DFT results

Ta4NbVC2N4 (P3m1, No. 156)
functional: PBEsol
remark: doubtful: it includes the strain energy of another functional's geometry
energy of mixing from Ta2NbCN2 and Ta2VCN2 in the P3m1 structure: 4.820 meV/atom